formula & space group & functional & result \\
\hline
Hf-In compound Hf$_{3}$In$_{4}$ & P4/mbm & r²SCAN & rigidity modulus 41.1 GPa; Young's modulus of elasticity 107 GPa; lateral contraction ratio ν 0.30; volumetric mass density 10.2 g/cm^3; bulk modulus B 86.7 GPa; A^U 0.42 \\
Nb3VTe8 & R-3m & r²SCAN+rVV10 & cell volume per atom 27.6 Å³/atom \\
Ba-Ir-In compound Ba$_{4}$IrIn & C2/c & r²SCAN & bulk resistivity times mean free path along the axis where the product is largest 74.5 ×10⁻¹⁶ Ω m²; transport spin polarisation 18 % \\
molybdenum chromium boride MoCrB & Pnma & r²SCAN & interband imaginary permittivity ε″ at 3 eV 21; interband imaginary permittivity ε″ at 5 eV 15 \\